crystal & case & functional & remark & shortest bond length Hf-O [Å] & longest bond length Hf-O [Å] & bond length Hf-O (to the adsorbate) [Å] \\
\hline
hydroxyl-covered monoclinic HfO2(-111) with OH densities of 2.3 nm⁻² (terminal) and 2.3 nm⁻² (bridging) & surface Hf atom (bonded to 6 O, and to O of the adsorbate; 1.9 Å below the adsorbate-free surface's top heavy atom) beside the adsorbed product of the step O-Hf(NEt2)3* + H2O → O-Hf(NEt2)2(OH)* + HNEt2 (earlier: Hf(NEt2)4 binds at O-H and loses NEt2 as HNEt2), coverage 0.76 × 10¹⁴ cm⁻² & r²SCAN+rVV10 & the product may have lower forms & 2.04 & 2.26 & 2.19 \\